Relaxed structures from a DFT study of the reaction SiH3CH3* → CH3* + SiH3* on Si-terminated IrSi(011) (axes b < a < c) precovered with 8.9 CH3 per nm²

They can include metastable forms and reference structures, such as a clean host or a free molecule. Learned potentials proposed many of the starting structures, and made any amorphous part.

A slab (C14H42Ir48Si48), relaxed in rev-vdW-DF2 with the first 48 atoms held:
152
Lattice="13.176 0 0 -5.5698 11.9409 0 0 0 27.5" pbc="T T F"
Si 6.923 2.416 6
Si -0.296 2.818 6
Si 2.237 5.401 6
Si 8.194 5.803 6
Si -2.449 8.386 6
Si 3.507 8.788 6
Si 6.04 11.371 6
Si -1.179 11.774 6
Ir 0.398 0.6 6.788
Ir 4.62 2.107 6.788
Ir 8.888 3.585 6.788
Ir -0.066 5.092 6.788
Ir 4.201 6.571 6.788
Ir 8.423 8.078 6.788
Ir -0.485 9.556 6.788
Ir 3.737 11.063 6.788
Ir 6.696 0.194 7.05
Ir 10.963 1.672 7.05
Ir 2.009 3.179 7.05
Ir 6.277 4.657 7.05
Ir -2.677 6.164 7.05
Ir 1.59 7.643 7.05
Ir 5.812 9.15 7.05
Ir -3.096 10.628 7.05
Si 2.703 0.961 7.837
Si 8.66 1.364 7.837
Si 11.193 3.947 7.837
Si 3.973 4.349 7.837
Si 6.506 6.932 7.837
Si -0.713 7.334 7.837
Si 1.82 9.917 7.837
Si 7.777 10.319 7.837
Si 12.434 0.724 8.916
Si 5.215 1.126 8.916
Si 7.747 3.709 8.916
Si 0.528 4.111 8.916
Si 3.061 6.694 8.916
Si 9.018 7.096 8.916
Si -1.625 9.68 8.916
Si 4.331 10.082 8.916
Ir 10.131 0.415 9.704
Ir 1.222 1.894 9.704
Ir 5.444 3.401 9.704
Ir 9.712 4.879 9.704
Ir 0.758 6.386 9.704
Ir 5.025 7.864 9.704
Ir -3.929 9.371 9.704
Ir 0.339 10.849 9.704
Ir 7.506 1.485 9.926
Ir 11.789 2.95 9.934
Ir 2.817 4.468 9.941
Ir 7.111 5.937 9.939
Ir -1.869 7.438 9.926
Ir 2.42 8.922 9.928
Ir 6.617 10.448 9.924
Ir -2.256 11.906 9.871
Si -4.536 11.603 10.628
Si 3.499 2.26 10.684
Si 9.514 2.632 10.69
Si -1.194 5.25 10.694
Si 4.833 5.614 10.677
Si 7.285 8.242 10.657
Si 0.148 8.6 10.677
Si 2.61 11.228 10.681
Si -3.281 8.346 11.809
Si 0.092 2.028 11.859
Si 6.046 2.445 11.856
Si 8.621 5.011 11.88
Si 1.358 5.419 11.877
Si 3.901 7.989 11.869
Si -0.785 10.964 11.874
Si 5.12 11.404 11.876
Ir -3.105 10.671 12.392
Ir 6.691 0.25 12.612
Ir 2 3.199 12.648
Ir 6.343 4.671 12.645
Ir 1.644 7.667 12.646
Ir -1.021 8.683 12.645
Ir 5.799 9.198 12.623
Ir 7.461 11.683 12.602
Ir 4.071 1.262 12.665
Ir 11.017 1.695 12.672
Ir 8.384 2.718 12.679
Ir -0.625 4.266 12.681
Ir 3.686 5.688 12.658
Ir -2.675 6.227 12.723
Ir 7.856 7.245 12.653
Ir 3.153 10.217 12.667
Si 8.213 9.493 13.287
Si 9.025 0.5 13.629
Si 1.834 0.835 13.577
Si 4.343 3.499 13.62
Si -0.325 6.502 13.641
Si 5.586 6.902 13.616
Si 0.845 9.909 13.597
Si 10.277 3.929 13.659
C 6.133 0.813 14.609
C 7.12 4.448 14.63
C 11.815 1.486 14.661
C 1.463 3.703 14.662
C -3.156 6.944 14.705
C 2.406 7.578 14.654
H 3.282 8.227 14.731
C 5.605 9.788 14.683
H 5.721 10.869 14.745
H 5.051 0.665 14.798
H 6.358 1.868 14.765
H -0.515 2.164 14.792
H 7.48 3.422 14.836
H 0.37 3.828 14.779
H 7.968 5.122 14.763
H -2.93 8.02 14.777
H 12.19 0.472 14.868
H 1.912 4.664 14.926
H 2.727 6.557 14.921
H 8.948 6.822 14.932
H 4.616 9.542 15.092
H 6.372 9.324 15.321
H 6.659 0.232 15.364
H 11.065 1.715 15.416
H 1.771 2.954 15.394
H 6.376 4.679 15.389
H 1.676 7.901 15.397
C 0.382 9.915 15.449
C 9.043 0.29 15.531
C 1.821 0.534 15.465
C 4.325 3.373 15.53
C -0.247 6.305 15.543
H -2.593 6.412 15.47
C 5.522 6.911 15.527
C 10.146 3.889 15.568
H -0.471 10.595 15.587
H -3.961 11.403 15.592
H 0.04 8.915 15.73
H 3.673 2.544 15.826
H -0.859 5.446 15.838
H 2.874 11.349 15.793
H 10.051 0.117 15.92
H 2.809 0.73 15.91
H 9.575 3.005 15.881
H 5.074 5.981 15.894
H 0.771 6.119 15.899
H 6.539 6.997 15.944
H 4.926 7.736 15.925
H 1.065 1.104 16.022
H 5.312 3.176 15.959
H 11.137 3.832 16.04
H 3.925 4.29 15.987
H 9.629 4.768 15.967
H 8.618 1.161 16.053
H -0.638 7.186 16.07
H 1.183 10.212 16.143
